First-principles data

amorphous InGaZnO4, Ga atom (bonded to 4 O; 3.95 Å from the defect) at interstitial H (charge +1; as a hydroxyl; nearest metals Ga at 2.5 Å, Ga at 2.6 Å, In at 2.6 Å, Ga at 2.9 Å and Zn at 3.1 Å) by HSE06 on r2SCAN geometries (remark: such values missed their lab check; a learned potential made the glass) → ⁷¹Ga C_Q 23.4 MHz
bare α-Al2O3(0001), surface Al atom (bonded to 3 O, and to Cl of the adsorbate; 0.7 Å above the adsorbate-free surface's top heavy atom) beside intact adsorbed MoOCl4, coverage 0.73 per nm² by HSE06 ΔSCF on r2SCAN+rVV10 geometries (remark: its lab check passed, but had no case like this; partly dissociated, with a bond stretched by over 18%; a bond of the surface opens) → ΔE$_B$(Al 2p3/2) relative to the substrate line 0.70 eV